formula, theory, remark, result
P-3m1 Mg3Sb2(10-11) on Imma Zn2SnO4(001) [spinel (100)], r2SCAN+rVV10 with HSE06 band edges, -, valence offset (film less substrate) 3.01 eV; conduction offset (film less substrate) 0.72 eV
zinc-blende BeTe(110) on top of cubic ZnS(110), r2SCAN+rVV10 with dielectric-dependent hybrid r2SCAN band edges, -, valence offset (film less substrate) 1.87 eV
monoclinic AlNbO4(001) on top of cubic SrO(100), r2SCAN+rVV10 with HSE06 band edges, -, valence offset (film less substrate) -1.42 eV; conduction offset (film less substrate) -1.08 eV
"tetragonal ZnGeAs2(101) on top of tetragonal ZnSnP2(101), coincidence cell 3", r2SCAN+rVV10, not checked against measurements, valence offset (film less substrate) 0.39 eV; conduction offset (film less substrate) -0.31 eV
TiO2(112) (I41/amd) on top of cubic Cu3VS4(100), r2SCAN+rVV10 with HSE06 band edges, -, valence offset (film less substrate) -2.61 eV; conduction offset (film less substrate) -1.02 eV
tetragonal CuInSe2(110) on top of hexagonal SrCuAs(10-12), r2SCAN+rVV10 with HSE06 band edges, -, valence offset (film less substrate) -0.89 eV; conduction offset (film less substrate) -0.68 eV
tetragonal CdSiAs2(101) on top of tetragonal CdSnP2(101), r2SCAN+rVV10 with HSE06 band edges, not checked against measurements, valence offset (film less substrate) 0.21 eV; conduction offset (film less substrate) 0.47 eV
"zinc-blende BeTe(110) on top of tetragonal ZnGeAs2(110), coincidence cell 4", r2SCAN+rVV10 with dielectric-dependent hybrid r2SCAN band edges, this method missed its lab check, valence offset (film less substrate) -0.54 eV; conduction offset (film less substrate) 1.21 eV
monoclinic SrGeO3(11-1) on top of tetragonal Sr3SiO5(100), r2SCAN+rVV10 with HSE06 band edges, -, valence offset (film less substrate) -1.38 eV; conduction offset (film less substrate) -1.72 eV
tetragonal CdZnTe2(112) [zincblende (110)] on top of zinc-blende AlSb(110), HSE, not checked against measurements, valence offset (film less substrate) -0.43 eV; conduction offset (film less substrate) -0.45 eV
zinc-blende AlSb(110) on top of orthorhombic PtO2(010), r2SCAN+rVV10 with HSE06 band edges, -, valence offset (film less substrate) 1.20 eV; conduction offset (film less substrate) 0.64 eV
I41/amd HfSiO4(110) on C2/c YNbO4(010), r2SCAN+rVV10 with HSE06 band edges, -, valence offset (film less substrate) -0.22 eV; conduction offset (film less substrate) 1.89 eV